Computed values

* amorphous phase of InGaZnO4 (3 K/ps quench), O atom (bonded to 1 In and 3 Zn; 3.86 Å from the defect) at interstitial H (charge -1; as H on metal; nearest metals In at 1.9 Å, Zn at 1.9 Å, Zn at 2.5 Å, In at 3.2 Å and In at 3.3 Å): LAK on r2SCAN geometries (remark: such values missed their lab check; a learned potential made the glass; usually not the lowest form at this charge; includes a lasting rearrangement of the glass) ¹⁷O C_Q -2.45 MHz